crystal & system & functional & atomic spin population (Voronoi partitioning) [electrons] & net s-electron spin within the atom's projector augmented-wave sphere [electrons] & site-projected net spin of p character (PAW sphere) [electrons] & atomic d spin population ρd (PAW sphere) [electrons] \\
\hline
beta-trisilicon tetranitride & nitrogen–silicon divacancy (Vac(N)–Vac(Si)), charge +1, spin 1, on the N site with 3 Si at a mean 1.73 Å, about C1 symmetry, nucleus: Si with 4 N at 1.69 to 1.74 Å, 1.69 Å from the atom with the most spin & HSE06 & 0.012 & -0.003 & -0.003 & 0.011 \\